Calculated properties

Crystal	Symmetry	Functional	Remark	Formation energy [eV atom⁻¹]
ZnGaSbTe	R3m	rev-vdW-DF2	doubtful: it includes the strain energy of another functional's geometry	-0.25
La2CuZnSi2	P-6m2	AM05	doubtful: it includes the strain energy of another functional's geometry	-0.63
VNi₂Zn	P4/mmm	WC	-	-0.25
Ag₂AuCu₅	Cmmm	DFT-r2SCAN	-	0.07
In2Sb2S3Se3	R3m	PET-OMAD-S+D3(BJ) (machine-learned potential)	-	-0.43
InGaSeS	Pm	r2SCAN+SOC	-	-0.57
Ti3Pt2PdZn2Al	Amm2	SevenNet-l3i5 (machine-learned potential)	-	-0.77
HfMo₂N	P4/nmm	DFT-PBEsol	-	-0.93
In₅SnSb₃Te	P1	DFT-HSE06	-	-0.22
Ti₂Fe₃S₄	Cm	DFT (LDA)	doubtful: it includes the strain energy of another functional's geometry	-0.80
BaRuPb2O6	R-3	SevenNet-l3i5 (machine-learned potential)	-	-1.33
HfAg	P21/m	DFT-HSE06	-	0.13